{"formula": "H interstitial inside the layer of free-standing monolayer 2H-MoSe2", "xc": "HSE06", "remark": "not checked against measurements", "binding energy of the free neutral atom to the sheet (positive if bound) [eV]": 0.97}
{"formula": "an adatom of S on free-standing monolayer 2H-MoS2", "xc": "rev-vdW-DF2", "remark": "not checked against measurements", "binding energy of the free neutral atom to the sheet (positive if bound) [eV]": 2.12}
{"formula": "extra S atom at an interstitial site inside free-standing Janus monolayer MoSSe in the 2H phase", "xc": "HSE06", "remark": "the same atoms are lower as another defect; not checked against measurements", "binding energy of the free neutral atom to the sheet (positive if bound) [eV]": -2.35}
{"formula": "Pt adatom on freestanding monolayer 1T-PtSe2", "xc": "r2SCAN+rVV10", "remark": "not checked against measurements", "binding energy of the free neutral atom to the sheet (positive if bound) [eV]": 3.57}
{"formula": "an adatom of F on free-standing monolayer 1T-SnS2", "xc": "r2SCAN+rVV10", "remark": "the same atoms are lower as another defect; not checked against measurements", "binding energy of the free neutral atom to the sheet (positive if bound) [eV]": 1.62}
{"formula": "cobalt adatom on a free-standing trigonal-prismatic (2H) WS2 monolayer", "xc": "rev-vdW-DF2", "remark": "not checked against measurements", "binding energy of the free neutral atom to the sheet (positive if bound) [eV]": 2.51}
{"formula": "C interstitial inside the layer of free-standing monolayer 2H-WSe2", "xc": "rev-vdW-DF2", "remark": "the same atoms are lower as another defect; not checked against measurements", "binding energy of the free neutral atom to the sheet (positive if bound) [eV]": 4.37}
{"formula": "extra Bi atom on the surface of free-standing pentagonal monolayer PdSe2", "xc": "r2SCAN+rVV10", "remark": "not checked against measurements", "binding energy of the free neutral atom to the sheet (positive if bound) [eV]": 1.64}
{"formula": "interstitial vanadium inside the layer in free-standing monolayer 2H-MoTe2", "xc": "r2SCAN+rVV10", "remark": "not checked against measurements", "binding energy of the free neutral atom to the sheet (positive if bound) [eV]": 4.08}
{"formula": "Sb adatom on freestanding monolayer 1T-HfS2", "xc": "HSE06", "remark": "not checked against measurements", "binding energy of the free neutral atom to the sheet (positive if bound) [eV]": 0.26}
{"formula": "H interstitial impurity inside a free-standing octahedral (1T) ZrS2 monolayer", "xc": "HSE06", "remark": "depends on the cell's size; the same atoms are lower as another defect; not checked against measurements", "binding energy of the free neutral atom to the sheet (positive if bound) [eV]": 0.46}
{"formula": "an adatom of Ni on free-standing monolayer h-BN", "xc": "r2SCAN+rVV10", "remark": "not checked against measurements", "binding energy of the free neutral atom to the sheet (positive if bound) [eV]": 0.66}
{"formula": "Al adatom on freestanding monolayer 1T-SnSe2", "xc": "rev-vdW-DF2", "remark": "depends on the cell's size; not checked against measurements", "binding energy of the free neutral atom to the sheet (positive if bound) [eV]": 4.31}
{"formula": "an adatom of Fe on free-standing monolayer phosphorene", "xc": "r2SCAN+rVV10", "remark": "the same atoms are lower as another defect; not checked against measurements", "binding energy of the free neutral atom to the sheet (positive if bound) [eV]": 2.88}
{"formula": "an adatom of Au on free-standing monolayer InSe", "xc": "rev-vdW-DF2", "remark": "not checked against measurements", "binding energy of the free neutral atom to the sheet (positive if bound) [eV]": 1.34}
{"formula": "S adatom defect in free-standing monolayer TiS3", "xc": "r2SCAN+rVV10", "remark": "depends on the cell's size; not checked against measurements", "binding energy of the free neutral atom to the sheet (positive if bound) [eV]": 1.82}